unsaturated Ga bond with As_2O back-bonds near the interface of Al₂O₃ on cation-terminated In₀.₅Ga₀.₅As(001), 0.5 Å into the In0.5Ga0.5As from interface 2, the lower cation-terminated (001) face of In0.5Ga0.5As against Al2O3, total charge 0, reaction: Ga-F + H2O → Ga-OH + HF
functional: HSE
remark: one path at one site in one model; an end point may not be fully relaxed; more than one step, with one saddle converged; not checked against measurements
TS energy vs. isolated neutral passivated site + H₂O(g): 0.89 eV